First-principles data

Cu$_{3}$VO$_{5}$ [P2/m, monoclinic] | r2SCAN+U | density 5.70 g/cm3 | energy above the lowest-energy combination of other phases 23 meV atom⁻¹ | DOS(E$_{F}$) 0.02 per eV per atom
Ti$_{2}$Cr$_{2}$AlC$_{3}$ MAX phase | r²SCAN | density 4.96 g/cm3 | energy above the lowest-energy combination of other phases -2 meV atom⁻¹ | DOS(E$_{F}$) 0.20 per eV per atom